Calculated properties

r²SCAN run on Ca2RhAl3 (#166) finished: Ca-site V_zz = 0.52 ×10²¹ V/m², asymmetry parameter of the electric field gradient at Ca = 0.00, Ca quadrupolar coupling constant C_Q (absolute value) = 0.514 MHz, highest Ca NQR frequency = 0.110 MHz, Rh-site V_zz = -0.40 ×10²¹ V/m², asymmetry parameter of the electric field gradient at Rh = 0.00
r²SCAN run on Y2CoNi2 (#71) finished: Ni-site V_zz = -3.03 ×10²¹ V/m², asymmetry parameter of the electric field gradient at Ni = 0.69, Ni quadrupolar coupling constant C_Q (absolute value) = 11.9 MHz, highest Ni NQR frequency = 6.38 MHz
r²SCAN run on Sc2CoPdGa4 (#38) finished: Co-site V_zz = -3.96 ×10²¹ V/m², asymmetry parameter of the electric field gradient at Co = 0.99, Co quadrupolar coupling constant C_Q (absolute value) = 40.2 MHz, highest Co NQR frequency = 7.71 MHz, Pd-site V_zz = 4.96 ×10²¹ V/m², asymmetry parameter of the electric field gradient at Pd = 0.02
r²SCAN run on CsK2Au3 (P4/mmm) finished: Cs-site V_zz = -3.61 ×10²¹ V/m², asymmetry parameter of the electric field gradient at Cs = 0.00, Cs quadrupolar coupling constant C_Q (absolute value) = 0.300 MHz, highest Cs NQR frequency = 0.064 MHz, K-site V_zz = 0.70 ×10²¹ V/m², asymmetry parameter of the electric field gradient at K = 0.00
r²SCAN run on Mg5Ga4Ge (P4/mmm) finished: Ge-site V_zz = -8.18 ×10²¹ V/m², asymmetry parameter of the electric field gradient at Ge = 0.00, Ge quadrupolar coupling constant C_Q (absolute value) = 38.8 MHz, highest Ge NQR frequency = 6.46 MHz
r2SCAN+rVV10 run on C22H14Cl2F4N6O2Zn (C2) finished: Zn-site V_zz = -3.50 ×10²¹ V/m², asymmetry parameter of the electric field gradient at Zn = 0.04, Zn quadrupolar coupling constant C_Q (absolute value) = 10.3 MHz, highest Zn NQR frequency = 3.10 MHz, O-site V_zz = -15.4 ×10²¹ V/m², asymmetry parameter of the electric field gradient at O = 0.10
r²SCAN run on Li8CdTl3 (Cm) finished: Cd-site V_zz = 4.04 ×10²¹ V/m², asymmetry parameter of the electric field gradient at Cd = 0.25
r²SCAN run on NiCu3 (I4/mmm) finished: Ni-site V_zz = -0.28 ×10²¹ V/m², asymmetry parameter of the electric field gradient at Ni = 0.00, Ni quadrupolar coupling constant C_Q (absolute value) = 1.11 MHz, highest Ni NQR frequency = 0.557 MHz